Simulation summary

- triclinic K$_{2}$TaNb$_{5}$O$_{16}$ (P1, No. 1): r2SCANh computed band gap 4.11 eV
- cubic Ta$_{2}$WRu (F-43m, No. 216): hybrid DFT (HSE06) computed band gap 0.00 eV
- MgHgTe2 (R3m), on the lattice of MgCdTe2: hybrid DFT (HSE06) computed band gap 1.00 eV
- zinc-blende ZnS (F-43m, No. 216), (110) biaxial strain, ε$_{∥}$ = +2%, ε$_{⊥}$ = 0: LDA+U computed band gap 2.61 eV [lab value: unstrained ZnS (β, F-43m): band gap = 3.6 eV (0 K)]